First-principles data

crystal; case; method; remark; transition-state level on the energy profile, with the gas-phase reactant as zero [eV]; coverage-induced shift of the transition-state energy from its clean-surface value, both relative to the gas phase [eV]
the reaction MoCl4* → MoCl3* + Cl* on Mo(110) precovered with 3.6 C2H5 per nm²; 1.12 nm² cell; rev-vdW-DF2; "this method missed its lab check on clean surfaces' barriers; further bonds break past the saddle"; -4.50; 1.07